First-principles data

DFT (r2SCAN) predicts that In3Al2GaN5As in Cm (uniaxial strain ∥ [010]: -1%) has a mean density of states in a window of roughly ±0.4 eV centred on E_F of 0.078 states/eV per atom, a strain energy of 0.865 meV atom⁻¹ and a uniaxial normal stress (compression negative) of -1.775 GPa. DFT (PBEsol) gives TiV3Co4Ge4 in Pm a mean density of states in a window of roughly ±0.4 eV centred on E_F of 0.865 states/eV per atom. SOGGA predicts that WNb3S7Te in Pm (at 1.5 GPa) has a mean density of states in a window of roughly ±0.4 eV centred on E_F of 0.605 states/eV per atom. MS-B86bl predicts that SrCaNi8Sn4 in I422 (+2.4% (110) biaxial strain) has a mean density of states in a window of roughly ±0.4 eV centred on E_F of 0.732 states/eV per atom. rVV10 gives C6I2N4Se2 in P2_1/c (at 6 GPa) a mean density of states in a window of roughly ±0.4 eV centred on E_F of 0.177 states/eV per atom. hybrid DFT (HSE06) gives ScCr2B6 in P6/mmm a mean density of states in a window of roughly ±0.4 eV centred on E_F of 0.184 states/eV per atom, a spin polarisation of the electronic states near the Fermi level of 4.90 %, a G_VRH of 220.7 GPa, a Hill Young's modulus E_H of 491.9 GPa, an elastic stiffness coefficient c11 of 605.3 GPa and an elastic stiffness coefficient c12 of 67.43 GPa. HSE12 gives Ni2MnFe in Pmm2 a mean density of states in a window of roughly ±0.4 eV centred on E_F of 0.296 states/eV per atom, a spin polarisation of the electronic states near the Fermi level of -30.33 % and a largest local magnetic moment (spin contribution) of 3.849 μ_B. WC predicts that triclinic copper tungstate in P-1 (+2.4% (001) biaxial strain) has a mean density of states in a window of roughly ±0.4 eV centred on E_F of 0.399 states/eV per atom. hybrid DFT (HSE06) gives Nb7Co6 in R-3m a mean density of states in a window of roughly ±0.4 eV centred on E_F of 0.671 states/eV per atom. WC gives LaY5Bi6 in C2/m ([100] axis strained by -2.4%, remaining dimensions unchanged) a mean density of states in a window of roughly ±0.4 eV centred on E_F of 0.179 states/eV per atom. DFT (r2SCAN) predicts that URh2Ge2 in I4/mmm (+2.4% uniaxial strain along [100], other dimensions held) has a mean density of states in a window of roughly ±0.4 eV centred on E_F of 0.835 states/eV per atom, a spin polarisation of the electronic states near the Fermi level of 26.15 %, a largest local magnetic moment (spin contribution) of 2.630 μ_B, a strain energy of -6.103 meV atom⁻¹ and a uniaxial normal stress (compression negative) of 4.520 GPa. DFT (r2SCAN) gives SbAl4BAs6 in P3m1 a mean density of states in a window of roughly ±0.4 eV centred on E_F of 0.320 states/eV per atom. DFT (r2SCAN) predicts that Mo10B4AsP in I422 (uniaxial strain ∥ [100]: +1%) has a mean density of states in a window of roughly ±0.4 eV centred on E_F of 0.642 states/eV per atom, a strain energy of 1.321 meV atom⁻¹ and a uniaxial normal stress (compression negative) of 3.221 GPa. N12 gives AuSbAs in P213 (at 4 GPa) a mean density of states in a window of roughly ±0.4 eV centred on E_F of 0.384 states/eV per atom. hybrid DFT (HSE06) predicts that Ti4Ir2Si3Ge in Imma has a mean density of states in a window of roughly ±0.4 eV centred on E_F of 0.311 states/eV per atom. optPBE-vdW gives Fe9Co2Pt in P4/mmm a mean density of states in a window of roughly ±0.4 eV centred on E_F of 0.796 states/eV per atom, a spin polarisation of the electronic states near the Fermi level of -24.12 % and a largest local magnetic moment (spin contribution) of 2.639 μ_B. vdW-DF-C09 gives Ti2NbNi3Cu3Al3 in Imm2 (at 20 GPa) a mean density of states in a window of roughly ±0.4 eV centred on E_F of 0.339 states/eV per atom. hybrid DFT (HSE06) predicts that Pt5Al7 in Amm2 (on the lattice of Ag5Al7) has a mean density of states in a window of roughly ±0.4 eV centred on E_F of 0.326 states/eV per atom. hybrid DFT (HSE06) gives CaLaGdCu6 in P-6m2 a mean density of states in a window of roughly ±0.4 eV centred on E_F of 0.488 states/eV per atom, a spin polarisation of the electronic states near the Fermi level of 5.02 % and a largest local magnetic moment (spin contribution) of 7.231 μ_B. DFT (PBEsol) gives Y2Ag2MgGa2 in P-1 (C2/m configuration) a mean density of states in a window of roughly ±0.4 eV centred on E_F of 0.568 states/eV per atom. r2SCAN+rVV10 predicts that Nb4WCr3N4 in Amm2 (uniaxial strain ∥ [100]: +1%) has a mean density of states in a window of roughly ±0.4 eV centred on E_F of 0.353 states/eV per atom. optB88-vdW predicts that Fe3PdNi12 in P4/mmm has a mean density of states in a window of roughly ±0.4 eV centred on E_F of 1.034 states/eV per atom, a spin polarisation of the electronic states near the Fermi level of -53.78 % and a largest local magnetic moment (spin contribution) of 2.825 μ_B. DFT (r2SCAN) predicts that MnFeCo2Si2 in Pmc21 has a mean density of states in a window of roughly ±0.4 eV centred on E_F of 0.523 states/eV per atom, a spin polarisation of the electronic states near the Fermi level of -49.73 % and a largest local magnetic moment (spin contribution) of 3.220 μ_B. DFT (r2SCAN) predicts that niobium ditelluride (NbTe2) in P6_3/mmc has a mean density of states in a window of roughly ±0.4 eV centred on E_F of 0.633 states/eV per atom.